[vdW-DF-cx] V5C3P2 (R-3m): average DOS within approximately ±0.2 eV of the Fermi level = 0.616 states/eV per atom
[r2SCAN meta-GGA] V2CrFe (Fm-3m, No. 225), under +4.5% shear between [110] and [001]: average DOS within approximately ±0.2 eV of the Fermi level = 0.315 states/eV per atom, mean Fermi velocity ⟨v_F⟩ = 3.313 10⁵ m/s, ΔE vs. the undeformed cell = 6.318 meV/atom, shear stress τ = 3.892 GPa
[r2SCAN meta-GGA] V3GeN (Cmcm, No. 63): average DOS within approximately ±0.2 eV of the Fermi level = 0.704 states/eV per atom
[DFT (PBEsol)] AuSn4InSb4 (P2, No. 3), pressure: 4.5 GPa: average DOS within approximately ±0.2 eV of the Fermi level = 0.477 states/eV per atom
[BEEF-vdW] Hg2GaBi5 (Cm): average DOS within approximately ±0.2 eV of the Fermi level = 0.460 states/eV per atom
[TM] Fe4IrRhSi2 (P-4m2): average DOS within approximately ±0.2 eV of the Fermi level = 0.372 states/eV per atom, DOS spin polarization near E_F = 26.33 %, maximum atom-resolved spin moment = 2.842 μ_B
[DFT-LDA] CoPd2 (Cmcm, No. 63): average DOS within approximately ±0.2 eV of the Fermi level = 1.162 states/eV per atom, DOS spin polarization near E_F = -67.38 %, maximum atom-resolved spin moment = 1.923 μ_B
[r2SCAN meta-GGA] TiNbNi2Zn2 (P-3m1, No. 164), -1.5% isotropic strain within the (0001) plane: average DOS within approximately ±0.2 eV of the Fermi level = 0.449 states/eV per atom, ΔE vs. the undeformed cell = 7.496 meV/atom, average in-plane stress (σ_xx + σ_yy)/2 (tensile > 0) = -5.737 GPa
[SOGGA] Mn2CoIn (F-43m, No. 216) (remark: doubtful): average DOS within approximately ±0.2 eV of the Fermi level = 0.570 states/eV per atom, mean Fermi velocity ⟨v_F⟩ = 1.748 10⁵ m/s, DOS spin polarization near E_F = 13.24 %, maximum atom-resolved spin moment = 3.108 μ_B
[WC] LuCoGa5 (P4/mmm, No. 123): average DOS within approximately ±0.2 eV of the Fermi level = 0.278 states/eV per atom
[DFT-LDA] TaCu3 (P6_3/mmc, No. 194): average DOS within approximately ±0.2 eV of the Fermi level = 0.812 states/eV per atom
[DFT (PBEsol)] A15 V3Pd, under +3.6% shear between [110] and [001]: average DOS within approximately ±0.2 eV of the Fermi level = 1.581 states/eV per atom, ΔE vs. the undeformed cell = 3.448 meV/atom, shear stress τ = 2.389 GPa
[r2SCAN meta-GGA] IrNi5 (P-62m, No. 189), -0.75% isotropic strain within the (0001) plane: average DOS within approximately ±0.2 eV of the Fermi level = 1.193 states/eV per atom, DOS spin polarization near E_F = -72.18 %, maximum atom-resolved spin moment = 0.848 μ_B
[MS-PBEl] Ag4CuIn (F-43m): average DOS within approximately ±0.2 eV of the Fermi level = 0.342 states/eV per atom
[GFN1-xTB (tight binding)] TiMo2Se6 (P3m1, No. 156) (remark: doubtful: it relaxed to a cell whose proportions differ from the given one's by over 8%): average DOS within approximately ±0.2 eV of the Fermi level = 0.523 states/eV per atom
[r2SCAN meta-GGA] CoNi5Ir (I4mm): average DOS within approximately ±0.2 eV of the Fermi level = 1.218 states/eV per atom, DOS spin polarization near E_F = -59.45 %, maximum atom-resolved spin moment = 1.983 μ_B